Computed values

Ga2AlSb3 (I-4m2) | WC | calculated smallest valence-to-conduction band gap at the same k-point: 0.352 eV